## Ba2AuGe (Cmcm)
DFT (r2SCAN) results
number of 5p electrons per barium atom in filled states: 6.0
E_F-referenced center of mass of the occupied Ba 5p partial DOS: -14.15 eV
number of 5d electrons per gold atom in filled states: 9.9
E_F-referenced center of mass of the occupied Au 5d partial DOS: -4.79 eV
number of 4s electrons per germanium atom in filled states: 1.6
E_F-referenced center of mass of the occupied Ge 4s partial DOS: -7.86 eV

## HfRhPdAu (Pmmm)
DFT (r2SCAN) results
number of 5d electrons per hafnium atom in filled states: 2.8
E_F-referenced center of mass of the occupied Hf 5d partial DOS: -4.14 eV
number of 4d electrons per rhodium atom in filled states: 8.4
E_F-referenced center of mass of the occupied Rh 4d partial DOS: -3.13 eV
number of 4d electrons per palladium atom in filled states: 9.3
E_F-referenced center of mass of the occupied Pd 4d partial DOS: -4.13 eV

## NaYbSe2 (R-3m)
DFT (r2SCAN) results
number of 5d electrons per ytterbium atom in filled states: 1.9
number of 4f electrons per ytterbium atom in filled states: 13.3
E_F-referenced center of mass of the occupied Yb 4f partial DOS: -1.49 eV
number of 4p electrons per selenium atom in filled states: 4.8
E_F-referenced center of mass of the occupied Se 4p partial DOS: -1.66 eV

## LaY2Co9 (R-3m)
DFT (r2SCAN) results
number of 3d electrons per cobalt atom in filled states: 7.8
E_F-referenced center of mass of the occupied Co 3d partial DOS: -2.49 eV

## Sr2Fe2F10·H2O (Cmce)
r2SCAN+U results
number of 3d electrons per iron atom in filled states: 5.5
DOS-weighted average of E − E_VBM over occupied Fe 3d states: -5.08 eV
number of 2p electrons per oxygen atom in filled states: 5.1
DOS-weighted average of E − E_VBM over occupied O 2p states: -3.32 eV
number of 1s electrons per hydrogen atom in filled states: 0.3
DOS-weighted average of E − E_VBM over occupied H 1s states: -6.37 eV

## Co2AlB2 (P4/mbm)
DFT (r2SCAN) results
number of 3d electrons per cobalt atom in filled states: 7.9
E_F-referenced center of mass of the occupied Co 3d partial DOS: -2.79 eV
number of 3p electrons per aluminum atom in filled states: 2.1
E_F-referenced center of mass of the occupied Al 3p partial DOS: -6.17 eV
number of 2p electrons per boron atom in filled states: 2.7
E_F-referenced center of mass of the occupied B 2p partial DOS: -5.78 eV

## TlCu2TaS4 (Ama2)
DFT (r2SCAN) results
number of 6s electrons per thallium atom in filled states: 2.0
DOS-weighted average of E − E_VBM over occupied Tl 6s states: -4.87 eV
number of 6p electrons per thallium atom in filled states: 0.7
number of 3d electrons per copper atom in filled states: 9.7
DOS-weighted average of E − E_VBM over occupied Cu 3d states: -2.13 eV
number of 5d electrons per tantalum atom in filled states: 3.9

## SrCuAs2 (Cmcm)
DFT (r2SCAN) results
number of 3d electrons per copper atom in filled states: 9.7
E_F-referenced center of mass of the occupied Cu 3d partial DOS: -3.32 eV
number of 4s electrons per arsenic atom in filled states: 1.8
E_F-referenced center of mass of the occupied As 4s partial DOS: -11.02 eV
number of 4p electrons per arsenic atom in filled states: 4.0
E_F-referenced center of mass of the occupied As 4p partial DOS: -3.22 eV

## TlCuPuS3 (Cmcm)
DFT (r2SCAN) results
number of 5f electrons per plutonium atom in filled states: 5.1
DOS-weighted average of E − E_VBM over occupied Pu 5f states: -1.38 eV
number of 3p electrons per sulfur atom in filled states: 4.5
DOS-weighted average of E − E_VBM over occupied S 3p states: -2.79 eV

## CaZn3Sb3 (P6_3/m)
r2SCAN+rVV10 results
number of 3d electrons per zinc atom in filled states: 10
E_F-referenced center of mass of the occupied Zn 3d partial DOS: -7.36 eV
number of 5s electrons per antimony atom in filled states: 1.8
E_F-referenced center of mass of the occupied Sb 5s partial DOS: -9.17 eV
number of 5p electrons per antimony atom in filled states: 4.4
E_F-referenced center of mass of the occupied Sb 5p partial DOS: -2.31 eV

## K7O2I2Cl (I4/mmm)
r2SCAN+rVV10 results
number of 3p electrons per potassium atom in filled states: 6.0
DOS-weighted average of E − E_VBM over occupied K 3p states: -14.09 eV
number of 2p electrons per oxygen atom in filled states: 5.4
DOS-weighted average of E − E_VBM over occupied O 2p states: -0.48 eV
number of 5p electrons per iodine atom in filled states: 5.7
DOS-weighted average of E − E_VBM over occupied I 5p states: -3.43 eV

## NiGeSe3 (C2/m)
r2SCAN+rVV10 results
number of 3d electrons per nickel atom in filled states: 8.8
DOS-weighted average of E − E_VBM over occupied Ni 3d states: -1.33 eV
number of 4s electrons per germanium atom in filled states: 1.3
DOS-weighted average of E − E_VBM over occupied Ge 4s states: -9.91 eV
number of 4p electrons per germanium atom in filled states: 2.3
number of 4p electrons per selenium atom in filled states: 4.4

## Y2NiRh3Ge4 (P-4m2)
DFT (r2SCAN) results
number of 4s electrons per germanium atom in filled states: 1.3
E_F-referenced center of mass of the occupied Ge 4s partial DOS: -9.69 eV
number of 4p electrons per germanium atom in filled states: 2.9
E_F-referenced center of mass of the occupied Ge 4p partial DOS: -3.90 eV

## Cs2RbAl3F12 (R-3m)
DFT (r2SCAN) results
number of 5p electrons per cesium atom in filled states: 5.9
DOS-weighted average of E − E_VBM over occupied Cs 5p states: -4.31 eV
number of 4p electrons per rubidium atom in filled states: 6.0
DOS-weighted average of E − E_VBM over occupied Rb 4p states: -6.32 eV
number of 3p electrons per aluminum atom in filled states: 0.5
DOS-weighted average of E − E_VBM over occupied Al 3p states: -3.50 eV

## Rh2SnP (P2_1/c)
DFT (r2SCAN) results
number of 3p electrons per phosphorus atom in filled states: 3.3
E_F-referenced center of mass of the occupied P 3p partial DOS: -5.41 eV

## Rh2PtBi4 (Fdd2)
DFT (r2SCAN) results
number of 6p electrons per bismuth atom in filled states: 3.1
E_F-referenced center of mass of the occupied Bi 6p partial DOS: -3.31 eV